r2SCAN+U shifted to the HSE06 gap gives NiCoFeO4 (Imma) a refractive index at 589 nm (along a) of 2.61, a refractive index at 589 nm (along b) of 2.43 and a refractive index at 589 nm (along c) of 2.53.
r2SCAN+rVV10 shifted to the HSE06 gap gives Cs5NbS4F2 (Amm2) a refractive index at 589 nm (along a) of 1.93, a refractive index at 589 nm (along b) of 1.92 and a refractive index at 589 nm (along c) of 1.93.